amorphous In-Ga-Zn oxide (In:Ga:Zn = 1:4:1), O atom (bonded to 3 Ga and 1 Zn; 3.04 Å from the defect) at an O vacancy (charge 0; the missing O was bonded to 2 Ga and 1 Zn; nearest metals Ga at 1.5 Å, Ga at 1.6 Å, Zn at 2.2 Å, Zn at 3.6 Å and Zn at 3.6 Å) by HSE06 on r2SCAN geometries (remark: such values missed their lab check; a learned potential made the glass) => ¹⁷O quadrupole coupling C_Q (eQV_zz/h) -2.23 MHz
bare (111)-oriented platinum surface, ordered monolayer of the carboxylic acid C8H8O2 (R-COOH → RCOO* + ½ H2, R = benzyl), packing density 4.28 molecules/nm², 2 per supercell by BEEF-vdW on rev-vdW-DF2 geometries (remark: this kind of calculation missed its lab check; such changes were mostly too negative) => work-function modification Δϕ due to the coating -1.58 eV
cassiterite (tin(IV) oxide), In<sub>Sn</sub>–In<sub>Sn</sub>, charge 0, spin 1, about Cs symmetry, nucleus: O with 2 Sn at 2.16 to 2.18 Å and 1 In at 2.30 Å, 3.33 Å from the atom with the most spin by hybrid DFT (HSE06) => ¹⁷O principal hyperfine coupling constant (smallest in magnitude) 39.8 MHz, principal component of A(¹⁷O) with the second-largest magnitude 40.5 MHz, principal component of A(¹⁷O) with the largest absolute value -157 MHz, core spin-polarisation contribution to A<sub>iso</sub>(¹⁷O) 56.4 MHz
amorphous In-Ga oxide (In:Ga = 3:1), In atom (neighbours O at 2.12, 2.12, 2.14, 2.14 and 2.18 Å; nearest metal Ga at 3.27 Å; 2.84 Å from the defect) at interstitial H (charge +1; as a hydroxyl; nearest metals In at 2.4 Å, In at 2.6 Å, Ga at 2.8 Å, In at 2.8 Å and In at 3.0 Å) by DFT (r2SCAN) (remark: such values missed their lab check, which had only other elements; a learned potential made the glass; includes a lasting rearrangement of the glass) => C_Q(¹¹⁵In) 281 MHz, asymmetry parameter η of the electric field gradient tensor 0.28
Mo₁ on 3% biaxially strained (tensile) monolayer WS<sub>2</sub> by rev-vdW-DF2 (remark: the same calculation in r2SCAN+rVV10 missed its lab check on metal adatoms; the adatom is metastable, as it's lower once it enters or rearranges the surface) => E<sub>ads</sub> (vs. isolated atom, negative = bound) -2.614 eV
4H-carborundum, Cl<sub>C</sub>–Ga<sub>Si</sub>, 4H polytype, charge -1, spin 1/2, on the hexagonal site of C and the hexagonal site of Si, about C1 symmetry, nucleus: Cl with 2 Si at 2.15 to 2.45 Å and 1 Ga at 2.32 Å, part of the defect, 2.45 Å from the atom with the most spin by DD-PBE0 on HSE06 geometries => eQV_zz/h for ³⁵Cl -17.5 MHz, net spin within the atom's Voronoi cell 0.019 electrons
hydroxylated α-Al2O3(0001), with 15.3 bridging OH per nm², surface O atom (bonded to H and 2 Al, and to Cr of the adsorbate; donating 2 H bonds to O; 0.2 Å above the adsorbate-free surface's top heavy atom) beside the adsorbed product of the step Cr(CO)6 → Cr(CO)5* + CO, coverage 0.73 per nm² by r2SCAN on r2SCAN+rVV10 geometries (remark: the product may have lower forms) => initial-state Bader charge of O (no core hole) -1.46 e, final-state Bader charge of O, including the core-hole charge -0.92 e
gas-phase dissociative electron attachment e⁻ + Te(NH2)(NHtBu) → Te(NHtBu) + NH2⁻ by CCSD(T)//ωB97X-D3(BJ) (remark: not checked against measurements) => thermochemical onset at 0 K 1.55 eV
hydroxylated α-cristobalite SiO<sub>2</sub>(101) (single silanols, 4.9 OH/nm²), band of the symmetric C-H stretch of CH3 bonded to O (3 modes per cell) at the reacting site after the step Hf-O-H* + Ti(OMe)4 → Hf-O-Ti(OMe)3* + MeOH (earlier: HfCl4 binds at O-H and loses Cl as HCl, then H2O replaces the grafted group's Cl with OH, releasing HCl (three times)), slab model with a cell area of 1.6 nm² by DFT-PBEsol (remark: not checked against measurements; the product may have lower forms; rough, from few k-points) => infrared intensity per cell, sum of the two in-plane polarizations 120 km/mol
reaction AlH(CH<sub>3</sub>)<sub>2</sub>* → AlH(CH<sub>3</sub>)* + CH<sub>3</sub>* on Al/Co-terminated CoAl(110) precovered with 6.6 CO per nm², periodic surface cell of 0.91 square nanometres by r2SCAN+rVV10//rev-vdW-DF2 (remark: this method puts whole depositions too far uphill; the slab's lower magnetic state isn't used) => ΔE of reaction with adsorbates at infinite separation -0.60 eV
zinc-blende GaP in F-43m, O on P's site next to Si on Ga's site, charge 0, Cs symmetry, local vibrational mode: the 3rd highest of 6 by DFT (r2SCAN) => ν<sub>harm</sub>(¹⁸O) − ν<sub>harm</sub>(¹⁶O) for isotopic substitution of the defect O -1.7 cm⁻¹, change in harmonic wavenumber when the defect's silicon-28 atom is replaced by silicon-30 -5.8 cm⁻¹
beta-trisilicon tetranitride, C<sub>Si</sub>–V<sub>N</sub>, 3-fold Si-coordinated N site, mean distance 1.73 Å, total magnetic moment 1 μB for q = +2 and 0 μB for q = +1 by DD-r2SCAN (remark: one charge is never the lowest (negative U); such barriers missed their lab check, and real ones can be far lower) => classical hole trapping barrier from configuration-coordinate potential energy curves, defect charge +1 before capture 0.05 eV, activation barrier for capture of a hole at charge +1, Marcus model 0.06 eV
InN (10-10) surface, otherwise clean, reaction NH3(g) + CH3* → NH2* + CH4(g) (exchange with a surface group; the molecule's H atom bonds to the surface group's C atom, and the rest of the molecule stays on the surface) at a surface In atom, N-H at a neighbouring site, 1.61 nm² periodic surface cell by r2SCAN+rVV10 => ΔZPE‡ (transition state minus adsorbed state) -0.14 eV, ΔE<sub>ZPE</sub> of the TS with respect to the separated reactants -0.04 eV, ZPE correction to the adsorption energy of the unreacted adsorbed state 0.10 eV, ΔE<sub>ZPE</sub> of the overall reaction, from separated reactants to separated products 0.03 eV
formation of 2 N* from surface-bound N<sub>2</sub> on the (321) facet of Mo with NH already adsorbed at an areal density of 12.6 nm⁻², periodic surface cell of 1.11 square nanometres by optB88-vdW//rev-vdW-DF2 (remark: not checked against measurements) => ΔE of reaction with adsorbates at infinite separation -1.91 eV
amorphous In-Ga-Zn oxide (In:Ga:Zn = 2:3:1), In atom (neighbours O at 2.06, 2.07, 2.07, 2.09 and 2.43 Å; nearest metal Ga at 2.94 Å; 2.76 Å from the defect) at interstitial H (charge +1; as a hydroxyl; nearest metals In at 2.5 Å, In at 2.6 Å, In at 2.8 Å, In at 2.9 Å and Ga at 3.1 Å) by DFT (r2SCAN) (remark: not checked against measurements; a learned potential made the glass; without the cell's charged background, about 0.2 eV higher per unit of positive charge; with the core hole its sign may differ) => In 1s BE shift (initial state only) vs. mean In BE of the defect-free film 0.10 eV, defect-induced initial-state shift in the In 1s binding energy of the same atom 0.43 eV
hexagonal TaN (tantalum(III) nitride) in P-6m2, Cr<sub>i</sub> center by PBEsol on r2SCAN geometries (remark: not checked against measurements) => solution energy of Cr relative to bulk Cr 8.58 eV
MoO<sub>2</sub>Cl<sub>2</sub>* + SiI<sub>3</sub>* -> MoO<sub>2</sub>Cl* + SiClI<sub>3</sub>* on Si-terminated Mo<sub>5</sub>Si<sub>3</sub> (110) by harmonic transition-state theory on optB88-vdW//rev-vdW-DF2 (remark: the same calculation in rev-vdW-DF2 missed its lab check on barriers; close to its periodic image, so may depend on the cell's size; the barrier may be far too high, as the top wasn't joined to the reactant; no saddle, as the path falls straight to the products) => common logarithm of the rate constant of the forward reaction in s⁻¹ per site, at 200 °C and unit coverages 10.6, common logarithm of the rate constant of the forward reaction in s⁻¹ per site, at 300 °C and unit coverages 11.2, common logarithm of the rate constant of the forward reaction in s⁻¹ per site, at 400 °C and unit coverages 11.7, log10 of the site-normalized backward rate constant in s⁻¹ at unit coverages, 300 °C 6.6
H transfer from adsorbed CH<sub>3</sub>CHC to the Si/Ti-terminated C54-TiSi<sub>2</sub>(131) surface (unit cell with a < b < c) to give CH<sub>2</sub>CHC* and H* by harmonic transition-state theory on RPBE//rev-vdW-DF2 => log10 of the rate constant of the forward reaction in s⁻¹ at 200 °C 8.4, log10 of the rate constant of the forward reaction in s⁻¹ at 300 °C 9.2, log10 of the rate constant of the forward reaction in s⁻¹ at 400 °C 9.7, log10 of the site-normalized backward rate constant in s⁻¹ at unit coverages, 300 °C 10.7
amorphous ternary oxide containing indium and zinc in a mole ratio of 1 to 5, O atom (neighbours Zn at 2.07 Å (which has 3 O), Zn at 2.11 Å (5 O), Zn at 2.11 Å (4 O), Zn at 2.14 Å (4 O), In at 2.24 Å (6 O); 2.58 Å from the defect) at an O vacancy (charge 0; the missing O was bonded to 4 Zn; nearest metals Zn at 1.7 Å, Zn at 1.7 Å, Zn at 1.8 Å, Zn at 2.4 Å and Zn at 3.2 Å) by LAK on r2SCAN geometries (remark: such values missed their lab check; a learned potential made the glass) => ¹⁷O quadrupole coupling C_Q (eQV_zz/h) -1.74 MHz, asymmetry parameter η of the electric field gradient tensor 0.70
Zn6 cluster adsorbed on clean ZrN(100), unreacted on the surface by DFT-PBEsol (remark: the same calculation in r2SCAN+rVV10 missed its lab check; a larger cell may hold a lower, longer shape; the flat form isn't level) => E<sub>upright</sub>/heaped − E<sub>flat</sub> 0.22 eV
cubic C (carbon) in Fd-3m, Ge<sub>C</sub>–N<sub>C</sub>, charge 0, spin 1/2, about Cs symmetry, nucleus: N with 2 C at 1.43 Å and 1 Ge at 1.73 Å, part of the defect, 2.02 Å from the atom with the most spin by DD-PBE0 on HSE06 geometries => isotropic part of the nitrogen-14 hyperfine tensor 108 MHz, axial part b of the ¹⁴N hyperfine interaction (A∥ = a<sub>iso</sub> + 2b) 10.1 MHz, C<sub>Q</sub>(¹⁴N) -4.07 MHz, net spin within the atom's Voronoi cell 0.186 electrons
(CH3)2NNH2* → N(CH3)2* + NH2* on CH2CHCH2-precovered Rh(111) (3.0 CH2CHCH2/nm²), surface cell area 1.01 nm² by harmonic transition-state theory on rev-vdW-DF2 (remark: this method missed its lab check on clean surfaces' barriers; may be too fast, as any rise to the separated fragments isn't counted) => log10 of the rate constant of the forward reaction in s⁻¹ at 200 °C 9.9, log10 of the rate constant of the forward reaction in s⁻¹ at 300 °C 10.6, log10 of the rate constant of the forward reaction in s⁻¹ at 400 °C 11.1
SiH<sub>3</sub>CH<sub>3</sub>* → CH<sub>3</sub>* + SiH<sub>3</sub>* on Cp-precovered (1.9 nm⁻²) Ni/Si-terminated NiSi(111), periodic surface cell of 1.54 square nanometres by optB88-vdW//rev-vdW-DF2 (remark: the same calculation in rev-vdW-DF2 missed its lab check on clean surfaces' barriers; only an estimate, as no saddle converged) => reverse activation barrier from the separately adsorbed products 2.32 eV, saddle-point energy with respect to the gaseous reactant 0.60 eV
HfO<sub>2</sub> (amorphous, 6.7 surface F per nm²), Cl atom (bonded to Ti, and to 2 Hf of the surface) of intact adsorbed TiCl4, θ = 0.84 nm⁻² by HSE06 ΔSCF on r2SCAN+rVV10 geometries (remark: not checked against measurements; one small patch, and a learned potential made the glass; the surface is metastable, as it has a lower form; a bond of the surface opens) => Cl 2p3/2 XPS chemical shift referenced to the Cl atom bonded to Ti in the free TiCl<sub>4</sub> molecule -1.35 eV